## surface decomposition of SiH2CH3* to SiHCH3* + H* on the Si termination of TiSi2(111) in the C54 phase
RPBE//rev-vdW-DF2 results
activation barrier from the adsorbed reactant: 0.35 eV